Simulation summary

| crystal | system | method | remark | infrared intensity I⊥ (per cell, field perpendicular to the surface plane) [km/mol] |
|---|---|---|---|---|
| α-cristobalite SiO2(101) surface with 4.9 single silanol groups per nm² | band of the O-H stretch of OH bonded to Hf (the lower in wavenumber of 2 such; one mode per cell) at the reacting site after the step Hf-O-H* + SiMe3(NMe2) → Hf-O-SiMe3* + HNMe2 (earlier: HfCl4 binds at O-H and loses Cl as HCl, then H2O replaces the grafted group's Cl with OH, releasing HCl (three times)), 1.6 nm² supercell | r²SCAN+rVV10 | not checked against measurements; the product may have lower forms | 16 |